First-principles data

| Compound | Space group | Theory | Result |
|---|---|---|---|
| CTi2 | P-3m1 | DFT-PBEsol | density of states within about 0.2 eV of the Fermi level 0.759 states/eV per atom; mean Fermi velocity 2.461 10⁵ m/s; shear modulus (Hill average) 65.13 GPa; Young's modulus (Hill average) 169.3 GPa; elastic constant C11 352.3 GPa; elastic constant C12 60.71 GPa |
| V6WCr | P4/mmm | DFT-PBEsol | density of states within about 0.2 eV of the Fermi level 1.405 states/eV per atom |
| TiNi3Si2 | P-6m2 | DFT-PBEsol | density of states within about 0.2 eV of the Fermi level 0.771 states/eV per atom; spin polarisation near the Fermi level 4.80 %; largest spin moment on one atom 0.164 μB |
| CdWN2 | P63/mmc | DFT-HSE06 | density of states within about 0.2 eV of the Fermi level 0.054 states/eV per atom; shear modulus (Hill average) 100.1 GPa; Young's modulus (Hill average) 264.3 GPa; elastic constant C11 505.9 GPa; elastic constant C12 188.2 GPa; elastic constant C13 120.2 GPa |